Ni9CdIn2 (space group P-3m1, trigonal)
functional: HISS
remark: doubtful: the cell isn't fully relaxed
net spin moment: 0.72 μB/atom

BaSrH3Br (space group C2/m, monoclinic)
functional: PBEsol
incompressibility: 36 GPa